Computed values

* AlCoIrMn in P4/nmm, uniaxial strain ∥ [001]: +0.8%: PBEsol volume per atom 12.5 A^3/atom
* Sc5Pt4Li in P4/mmm: LDA electronic DOS in a window of about ±0.2 eV centered on the Fermi energy 0.736 states/eV per atom
* Al<sub>4</sub>PAsSb<sub>2</sub> in Cm: PBEsol effective mass of electrons 0.34 m₀
* Au<sub>4</sub>V in C2/m, (100) plane strained biaxially by +3%, remaining dimensions unchanged: PBEsol magnetic moment per atom 0.00 Bohr magnetons per atom; vs measured: unstrained Au4V (I4/m): saturation moment per atom 0.2 μB (0 K, approximate value, ordered alloy)
* CdTe in R3m: AM05 calculated minimum vertical band gap 0.659 eV; vs measured: CdTe (F-43m): band gap 1.4 eV (298 K, direct)
* TiCrSiC<sub>3</sub> in P3m1: WC electronic DOS in a window of about ±0.2 eV centered on the Fermi energy 0.368 states/eV per atom, spin polarization around the Fermi energy 15.06 %, largest local spin magnetic moment μ<sub>spin</sub> 1.494 μB
* Rb2NaBi in P63/mmc: r2SCAN formation energy -0.51 eV atom⁻¹
* SrIn2 in P6/mmm: PBEsol average band velocity magnitude at E<sub>F</sub> 7.899 10⁵ m/s, G<sub>H</sub> 23.67 GPa, E<sub>Hill</sub> 58.22 GPa, elastic modulus C<sub>11</sub> 82.30 GPa, elastic modulus C<sub>12</sub> 24.25 GPa, elastic modulus C<sub>13</sub> 26.65 GPa
* CoIrSi4 in P4/mmm: PET-OMat-S (machine-learned potential) volume per atom 14.2 A^3/atom
* In<sub>4</sub>Al<sub>8</sub>Fe<sub>9</sub> in P1, (100) in-plane biaxial strain of +1.5%: PBEsol a 6.267 Å, b-axis lattice constant 6.586 Å, c-axis length 8.056 Å, ρ<sub>calc</sub> 6.394 g/cm³, mean NN distance 2.480 Å, shortest In–neighbor distance in the first coordination shell 2.552 Å
* U2NiAgSn2 in P-6m2: PBEsol volume per atom 19.8 A^3/atom
* C7H4BrNS in P21: SevenNet-0+D3(BJ) (machine-learned potential) lowest ω<sub>opt</sub>(Γ) (< 0 if imaginary) 35.22 cm^-1
* ZnCd<sub>5</sub>S<sub>3</sub>Te<sub>3</sub> in Cm: AM05+U effective mass of electrons 0.09 m₀
* NiKO<sub>6</sub>I in P312, uniaxial strain ∥ [0001]: -1.2%: RS-DDH calculated minimum vertical band gap 3.564 eV, median of the energy distribution of optical transitions 6.924 eV
* Al<sub>3</sub>AgY<sub>4</sub> in Pmm2: PBEsol electronic DOS in a window of about ±0.2 eV centered on the Fermi energy 0.983 states/eV per atom
* C<sub>22</sub>H<sub>14</sub>N<sub>2</sub>O<sub>2</sub>S in C2/c, (100) in-plane biaxial strain of +1.6%: PBE0-1/3 calculated E<sub>gap</sub> 3.81 eV
* Sr<sub>4</sub>Te<sub>3</sub> in R-3m, uniaxial strain ∥ [1-100]: -2.4%: LDA (remark: doubtful: this method may have relaxed the cell to another structure than the given one) volume per atom 37.8 A^3/atom
* AlTa<sub>2</sub>V<sub>3</sub> in P4/mmm, lattice fixed to that of V<sub>3</sub>W<sub>2</sub>Al: HSE06 elastic modulus C<sub>33</sub> 332.4 GPa, elastic modulus C<sub>44</sub> 38.26 GPa, Poisson's ratio (Hill) 0.392, speed of sound (longitudinal, polycrystalline) 5.321 km s⁻¹, speed of sound (shear waves, polycrystal) 2.244 km s⁻¹, Debye temperature from elastic wave velocities 311.5 K
* Mn<sub>3</sub>Ge in Pm-3m, FM configuration: PBEsol magnetic moment per atom 1.27 Bohr magnetons per atom; vs measured: Mn3Ge (D0_22, I4/mmm): saturation moment per atom 0.23 μB (298 K, composition Mn3.4Ge)
* PtSn<sub>2</sub>HfS<sub>8</sub> in P2/m: HSE06+D3(BJ) calculated minimum vertical band gap 1.822 eV
* Pb<sub>2</sub>Fe<sub>2</sub>Ca<sub>2</sub>C in C2/m, (001) in-plane biaxial strain of -1.5%: r2SCAN d<sub>max</sub> from C to its first coordination shell 1.743 Å, lattice strain perpendicular to the (001) planes 1.547 %
* CuAgCo<sub>2</sub> in Pmma: SevenNet-l3i5 (machine-learned potential) volume per atom 13.1 A^3/atom
* Sn<sub>2</sub>S<sub>3</sub>Se in P-1, (001) in-plane biaxial strain of -3.6%: r²SCAN+D3(BJ) d<sub>max</sub> from Se to its first coordination shell 2.702 Å, lattice strain perpendicular to the (001) planes 1.687 %
* NbTaSc in P3m1: MACE-MPA-0 (machine-learned potential) elastic modulus C<sub>44</sub> 39.42 GPa, Poisson's ratio (Hill) 0.337, speed of sound (longitudinal, polycrystalline) 4.383 km s⁻¹, speed of sound (shear waves, polycrystal) 2.172 km s⁻¹, Debye temperature from elastic wave velocities 270.1 K